Calculations on C₁₁H₁₅N₃O₃S in P1̄ with r²SCAN+rVV10 yield an energy separation ΔE to the next valence band of 0.05 eV.

Calculations on K2PbHgI4 in C2/m with r²SCAN+rVV10 yield an energy separation ΔE to the next valence band of 0.00 eV.

With r2SCAN, we obtain for Ba₂CdSi₂O₇ in P4̄2₁m an energy separation ΔE to the next valence band of 0.04 eV.

Calculations on CsHTe in Amm2 with r²SCAN+rVV10 yield an energy separation ΔE to the next valence band of 0.03 eV.